DFT results

| compound | case | method | remark | minimum first-shell distance around Lu [Å] |
|---|---|---|---|---|
| orthorhombic LuCrO3 | P = 9 GPa | PBEsol | not the ground state; doubtful | 2.140 |